Calculated properties

the reaction Ir(EtCp)(cod)(g) + 39/2 H2(g) → Ir(s) + 15 CH4(g), cod: 1,5-cyclooctadiene | ωB97M(2) with measured sublimation enthalpies (remark: the same calculation in ωB97M-V missed its lab check) | heat of reaction at 298 K (ΔH) -13.01 eV
bare W(110), N atom (in C2H6N; bonded to 2 C, and to 2 W of the surface; one of 2 alike) of reacted Sn(NMe2)4 (split into C4H12N2Sn (on W) and 2 × C2H6N (on W)), coverage 0.88 per nm² | r2SCAN+rVV10 (remark: other products may be lower) | d_N-C 1.47 Å | shortest N–W bond length to the surface 2.15 Å | maximum N–W bond distance to the substrate 2.28 Å | height relative to the topmost heavy atom of the surface before adsorption 1.9 Å
reaction AlH(CH₃)₂Cl* + Cu* → Al(CH₃)₂Cl* + CuH* on Al-terminated θ-CuAl₂(001) | harmonic transition-state theory on r2SCAN+rVV10//rev-vdW-DF2 (remark: the same calculation in rev-vdW-DF2 missed its lab check on barriers; an adsorbate has partly split; the surface itself rearranges) | log10 k_fwd (s⁻¹ per site, unit coverages) at 200 °C 8.9 | log10 k_fwd (s⁻¹ per site, unit coverages) at 300 °C 9.7 | log10 k_fwd (s⁻¹ per site, unit coverages) at 400 °C 10.2
(101)-oriented α-cristobalite SiO₂ with a single-silanol surface concentration of 4.9 × 10¹⁴ cm⁻², C atom (bonded to 3 H and Al) of intact adsorbed AlMe, surface coverage 0.61 nm⁻² | HSE06 ΔSCF on r2SCAN+rVV10 geometries (remark: not checked against measurements) | core-level C 1s binding-energy shift (relative to C bonded to 3 H and Al in gaseous AlMe) -1.00 eV
β-Si3N4 (P63/m), interstitial Rh, net spin 1 μB at charge 0 and 0 μB at charge -1 | DD-r2SCAN (remark: such values missed their lab check) | luminescence band width at 0 K for capture of an electron by the defect with charge 0 0.46 eV
amorphous InGaZnO4 of low density (5.24 g/cm³), O atom (bonded to 1 In, 1 Ga and 1 Zn; 2.85 Å from the defect) at an O vacancy holding one H (charge -1; as H on metal; the missing O was bonded to 1 Ga and 2 Zn; nearest metals Zn at 1.3 Å, Zn at 1.6 Å, Ga at 1.7 Å, In at 3.1 Å and Zn at 3.5 Å) | HSE06 on r2SCAN geometries (remark: such values missed their lab check; a learned potential made the glass; metals trap two of the electrons, and in HSE06 such forms are almost never as stable as charge +1) | nuclear quadrupole coupling constant C_Q of ¹⁷O 5.56 MHz
monoclinic ZrO2 (P21/c), Te on O's site, on the O site with 4 Zr neighbours at a mean 2.21 Å, net spin 0 μB at charge +6 and 1 μB at charge +5 | HISS + one-dimensional multiphonon theory with HSE06 coupling (remark: it has rearranged away from the named sites; one charge is never the lowest (negative U); an unsure charge correction; one vibration describes it poorly; the host also self-traps holes; the repulsion is overstated; such values missed their lab check badly, and real capture can be far faster) | hole capture cross section by direct multiphonon emission at 300 K for the defect in charge state +5 1.4e-23 cm²
electron-impact cracking of Se(NCO)₂ gas to Se(NCO)⁺ + NCO + 2e⁻ | PBE0-D3(BJ)//ωB97X-D3(BJ) (remark: not checked against measurements) | Eth (thermochemical, 0 K) 11.46 eV
Mo(CO)₃⁻ + C₆H₆ channel of dissociative attachment to Mo(C₆H₆)(CO)₃ in the gas phase | r2SCAN-D4//ωB97X-D3(BJ) (remark: not checked against measurements) | Eth (thermochemical, 0 K) 1.14 eV
two-atom system of uncharged K and Tl in free space, lowest electronic state obtained, classical binary collision, repulsive part of the potential only, energy in the centre-of-mass frame | scalar-relativistic ωB97M-V (remark: not checked against measurements) | momentum-transfer cross section at 100 eV 4.86 Å² | momentum-transfer cross section at 300 eV 2.92 Å² | momentum-transfer cross section at 1000 eV 1.57 Å² | momentum-transfer cross section at 3000 eV 0.814 Å²
bare Cu(111), reaction C5H9O2* + H2O → tBuCOOH + OH* at a full inhibitor layer of pivalic acid (bound by tBuCOOH → C5H9O2* + ½ H2; 3.4 per nm²), 1.48 nm² cell | r2SCAN+rVV10 | Bader charge of the reacting H atom at the transition state 0.65 e
zinc blende GaAs, V_As, charge +2, spin 1/2, about C3v symmetry, nucleus: As with 4 Ga at 2.45 to 2.46 Å, 6.02 Å from the atom with the most spin, mean of 3 alike | DD-PBE0 on HSE06 geometries (remark: this charge is never the stable one; rough, as it's sensitive to the k-mesh) | CQ(⁷⁵As) 14.0 MHz
elementary step CH₃N(CH₃)CH₂C(CH₃)O* → CH₃N(CH₃)CHC(CH₃)O* + H* on the Ni-terminated (100) surface of δ-Ni₂Si (axes b < a < c) | harmonic transition-state theory on RPBE//rev-vdW-DF2 | log₁₀ of the forward rate constant kf (s⁻¹) at 200 °C 6.2 | log₁₀ of the forward rate constant kf (s⁻¹) at 300 °C 7.6 | log₁₀ of the forward rate constant kf (s⁻¹) at 400 °C 8.6 | log₁₀(k_−1/s⁻¹), reverse step, per site with θ = 1 for each reacting adsorbate, T = 300 °C 8.2 | log10 of the reaction probability per incident gas molecule at 300 °C -8.4
the fcc Cu(111) / about 20 Å of melt-quenched TaN / fcc Cu(111) junction, the lowest in energy of 3 small samples, listed from the bottom up, close-packed rows parallel, the two leads aligned | RPBE (remark: the same calculation in r2SCAN missed its lab check; a learned potential made the glass) | unrelaxed work of separation at the weakest rigid cut 2.05 J/m2 | W_sep (relaxed) at the weakest rigid cut 1.18 J/m2 | rigid W_sep of the interface between lower Cu and TaN 2.05 J/m2 | rigid work of separation between the TaN and the upper Cu 2.59 J/m2
hydroxyl-terminated α-Al₂O₃(0001) (15.3 μ-OH/nm²), band of the rock of CH3 bonded to Si (the 3rd highest in wavenumber of 3 such; one mode per cell) at the reacting site after the step O-H* + SiMe3Cl → O-SiMe3* + HCl, A_cell = 1.4 nm² | rev-vdW-DF2 (remark: not checked against measurements; the product may have lower forms) | surface-normal component of the infrared intensity per cell 0.0 km/mol
the gas-phase dissociative electron attachment e⁻ + ZrH2F2 → ZrH2F + F⁻ | B2GP-PLYP-D3(BJ)//ωB97X-D3(BJ) (remark: not checked against measurements) | Eth (thermochemical, 0 K) 3.56 eV
AlCl₃ + bare WC(0001) (W-terminated) system, 1.14 intact molecules per nm² | r2SCAN+rVV10 (remark: this method missed its lab check; at best metastable, as a reacted form is lower in r2SCAN+rVV10) | adsorption energy using one-half the total energy of free Al₂Cl₆ as the zero -1.91 eV
ordered Hf₀.₅Zr₀.₅O₂ (No. 7), V_O-Al_Zr pair, polar orthorhombic phase, Hf and Zr in alternate (001) planes, charge +1, on the O site with 2 Zr at 2.04 to 2.16 Å and 1 Hf at 2.13 Å, atom: O with 1 Al at 1.90 Å, 1 Zr at 2.10 Å and 1 Hf at 2.19 Å, 1.9 Å from the defect | r2SCAN | ground-state partial charge on oxygen from Bader analysis -1.44 e | defect-induced change in the Bader charge on oxygen -0.12 e
Co1 Si2 (No. 225), Sn impurity, rich limits from the elemental reference phases or the onset of spontaneous vacancy formation, neglecting secondary compound phases | RPBE on r2SCAN geometries (remark: not checked against measurements) | equilibrium activation energy for diffusion by the interstitial mechanism, relative to its most stable site (Co-rich limit) 4.45 eV | equilibrium activation energy for diffusion by the interstitial mechanism, relative to its most stable site (Si-rich limit) 3.83 eV
B1 TiN (001)–FCC Al (111) contact, listed bottom to top, 10:12 surface-cell match, strain ≤ 3%, close-packed rows parallel | PBEsol + Landauer transport (remark: the same calculation in r2SCAN missed its lab check on sharp joins of pure metals; an idealized interface) | AR 1.06 fΩ m² | mean electron reflection coefficient for incidence from the bottom TiN layer 51.9 % | mean electron reflectance for downward incidence from the upper Al 61.9 % | ballistic Landauer conductance per unit area 0.5377 ×10¹⁵ S/m²
wurtzite ZnO (No. 186), Fe_Zn, orientation-averaged, defect charge +1, spin moment 5 μB, neglecting scattering by free electrons and holes | HSE06 (partly with r2SCAN force constants) + T-matrix and Boltzmann transport (remark: the same calculation in r2SCAN missed its lab check on dopants that give free carriers; the defect's scattering is probably a little low; leaves out scattering by the defect's spin or reorientation) | threshold defect concentration (10% decrease in lattice thermal conductivity κ_lat, 300 K) 1.4e+20 cm⁻³
additional sodium atom in the amorphous ZrO₂ matrix, +1 charge state, average over supercells | HSE06 on r2SCAN geometries (remark: not checked against measurements; a learned potential made the glass; a lower path may be missing) | barrier to diffuse 10 Å from its lowest-energy site 3.03 eV
half-reaction [Au(OH)₄]⁻(aq) + 2 H⁺(aq) + 2 e⁻ → [Au(OH)₂]⁻(aq) + 2 H₂O | PBE0-D3(BJ)/SMD//B3LYP-D4 with no outer waters (remark: the same calculation in ωB97M-V/SMD missed its lab check; the method's mean absolute error on like measurements is 0.38 V) | standard half-cell reduction potential versus SHE 1.18 V
CHCC* → CCC* + H* on the Si-terminated NbSi₂(101̄2) surface | harmonic transition-state theory on RPBE//rev-vdW-DF2 (remark: the surface itself rearranges) | log₁₀ of the forward rate constant kf (s⁻¹) at 200 °C 1.1 | log₁₀ of the forward rate constant kf (s⁻¹) at 300 °C 3.2 | log₁₀ of the forward rate constant kf (s⁻¹) at 400 °C 4.6 | log₁₀(k_−1/s⁻¹), reverse step, per site with θ = 1 for each reacting adsorbate, T = 300 °C 5.0
HCOOH(a) → CHOH(a) + O(a) on the Mo(110) surface with a preadsorbed fluorine density of 10.7 atoms/nm², lateral cell area: 1.12 nm² | optB88-vdW//rev-vdW-DF2 (remark: the same calculation in rev-vdW-DF2 missed its lab check on clean surfaces' barriers; the layer rearranges into a higher form than its reference, and a lower one may exist; the layer has a lower arrangement that the search missed; the barrier may be far too high, as the top wasn't joined to the reactant; no saddle, as the path falls straight to the products) | ΔE_max of the proposed path vs. adsorbed reactant 0.42 eV | peak energy of the proposed pathway relative to the adsorbed products at infinite separation 1.50 eV
product complex for the gas-phase abstraction reaction TiI₄ + H → TiI₃ + HI, total electron spin 1/2 | ωB97M-V//ωB97X-D3(BJ) (remark: not checked against measurements) | H_rel (298 K, separated reactants as zero) -138.1 kJ/mol
aqueous reaction in which H₂O₂ combined with HCl oxidizes the silicon–silicon bond of Si(OH)₃-SiH₃ (a molecular model of silicon), multi-step oxidation pathway, 3 extra explicit waters, 1 mol L⁻¹ pre-associated etchant | B3LYP-D4/C-PCM (remark: this method missed its lab check) | increase in Gibbs energy at 25 °C across the pair of points setting the barrier in ωB97M-V 71.2 kJ/mol
gaseous Si(OEt)3, name: triethoxosilicon | PBE0-D3(BJ)//ωB97X-D3(BJ) (remark: not checked against measurements) | first vertical ionization energy 7.43 eV | adiabatic ionization energy 5.88 eV | vertical electron affinity (VEA) 0.40 eV | electron affinity (adiabatic) 1.34 eV | first VDE of the corresponding monoanion 2.22 eV
Pca2₁ HfO₂, (101)-oriented layer strained biaxially by -2%, whole-crystal polarization flip by way of the tetragonal polymorph | PBEsol (remark: not checked against measurements) | ΔEsw (switching barrier) 79.6 meV per formula unit | switched charge density along c divided by two (Ps) 58.3 μC/cm2
gaseous SeCl4, name: selenium tetrachloride | ωB97M-V//ωB97X-D3(BJ) | cation relaxation energy, E(relaxed) − E(at neutral geometry), for a cation in loosely bound fragments -0.67 eV | energy of the optimised anion relative to the vertically formed anion -1.59 eV
gaseous Zr(SiCl3)Cl3 | PBE0-D3(BJ) | Zr-Si bond length (central atom to ligand) 2.727 Å | Zr-Cl bond length (central atom to ligand) 2.308 Å | IAO net atomic charge on the central zirconium atom 1.14 e | atoms-in-molecules (AIM) charge of the central Zr atom 2.19 e
reaction Rh(cyclo[CH2CH2CHCHCH2CHCHCH])(acac)* → Rh(acac)* + cyclo[CH2CH2CHCHCH2CHCHCH]* on Rh(111), acac: acetylacetonate | r2SCAN+rVV10//rev-vdW-DF2 (remark: the same calculation in rev-vdW-DF2 missed its lab check; the path may rise further; only an estimate, as no saddle converged; the slab's lower magnetic state isn't used) | energy barrier for the surface reaction from the adsorbed initial state 1.87 eV